DFT results

PtSiCSn (R3m) by rev-vdW-DF2 -> formation energy per atom 0.03 eV atom⁻¹
AlB₃N₄ (Imm2), at p = 4.5 GPa by GFN1-xTB (tight binding) -> electron effective mass 0.63 m₀